First-principles data

Q: What does r2SCAN give for the Nb-Zn-Al compound NbZn2Al (#123)?
A: The net magnetic moment is 0.00 μB per atom.

Q: What does PBEsol give for the barium gallium silicide BaGaSi5 (#62)?
A: The net magnetic moment is 0.00 μB per atom.